First-principles data

Calculations on Cs4PH2I3 in Fmm2 with r2SCAN meta-GGA yield a density ρ of 4.07 g cm⁻³, an energy relative to the most stable decomposition products of 6 meV atom⁻¹ and a crystal binding energy relative to isolated atoms of 2.67 eV per atom.

Calculations on wulfenite (lead molybdenum oxide) in I41/a, tetragonal with r2SCAN meta-GGA yield a net magnetization of 0.00 μ_B/atom.

With r2SCAN meta-GGA, we obtain for tetragonal cobaltous sulfide a shear modulus of 26 GPa.

With r2SCAN meta-GGA, we obtain for orthorhombic CsFeSe2 in Immm, orthorhombic a max. atomic moment of 3.36 μB, a μ0M of 0.00 T and an E(lowest non-FM order) − E(FM) of -532 meV per magnetic atom.